[rev-vdW-DF2] PbSnS2 (P21/m), sheet, 1 layer (remark: doubtful): electron affinity = 3.49 eV
[rSCAN] ordered Cd₀.₅Hg₀.₅Te (P3m1), (112̄0)-oriented surface, 4.6 Å thin film: electron affinity = 3.46 eV
[DFT (PBE)] Mg₂O₃Zn (C2/m), (100)-oriented surface, 12.8 Å thin film: electron affinity = 2.74 eV
[DFT (PBE)] chalcopyrite silver gallium sulfide (I4̄2d), (110)-oriented surface, 8.2 Å thin film: electron affinity = 4.32 eV